First-principles data

cubic ZnInYLa in F-43m, No. 216 was studied in PBEsol, where its electronic density of states near the Fermi level (within about 0.2 eV) equals 0.912 states/eV per atom and its mean Fermi speed equals 2.533 10⁵ m/s.

Within r2SCAN, cubic Hf3MgN in Pm-3m, No. 221 is found to have an atomic volume of 17.6 Å³ per atom.

Within MACE-MPA-0 (machine-learned potential), MgHg3O4 in I4/mmm is found to have a stiffness matrix element C44 of 36.39 GPa, a Poisson's ratio (Voigt–Reuss–Hill average) of 0.393, a polycrystalline P-wave velocity of 3.653 km s⁻¹, a speed of sound (shear waves, polycrystal) of 1.536 km s⁻¹ and a Θ_D (elastic) of 213.2 K.

Experiment gives Ba2OTe (P4/nmm) an optical gap of 3.0 eV (approximate value). Within HSE06, tetragonal Ba2OTe in P4/nmm, No. 129 is found to have a computed band-gap energy of 2.66 eV.

tetragonal Zn3WTi4 in P4/mmm, No. 123 was studied in TPSS (remark: doubtful: it includes the strain energy of another functional's geometry), where its enthalpy of formation equals -0.17 eV per atom.

Within vdW-DF-cx, Tl2Pb2S3 in C2/m (remark: doubtful: the gap is so narrow that the bands may be inverted) is found to have a hole conductivity effective mass (directional harmonic mean) of 0.197 m_0.

orthorhombic Al2GaPdIr2Ti3 in Amm2, No. 38 was studied in r2SCAN, where its electronic density of states near the Fermi level (within about 0.2 eV) equals 0.264 states/eV per atom.

Within PBEsol, orthorhombic NiRhSr in Imma, No. 74 is found to have a polycrystalline P-wave velocity of 4.594 km s⁻¹, a speed of sound (shear waves, polycrystal) of 2.393 km s⁻¹ and a Θ_D (elastic) of 308.5 K.